Simulation summary

Calculations on a dangling bond on a Si atom bonded to three N, with O added, near the interface of Si3N4 on the polar orientations of GaN (1.0 Å from the N-face GaN (000-1) interface (interface 2) into the amorphous Si3N4) with r²SCAN (remark: one site in one model; the site was built around H, so may be tight; a lower structure may be missing; the passivant also bonds to other atoms; not checked against measurements) yield an E_bind of O (isolated-atom reference, positive = stable against loss of the atom), same charge 0 with and without the atom of 5.57 eV, an E_bind of O (isolated-atom reference, positive = stable against loss of the atom), same charge -1 with and without the atom of 8.12 eV, an O binding energy relative to the gas-phase atom (positive when bound, E_F midway between the VBM and CBM of GaN) of 5.40 eV and an E_bind(O) (isolated-atom reference, exothermic positive, E_F = E_CBM of GaN) of 7.76 eV.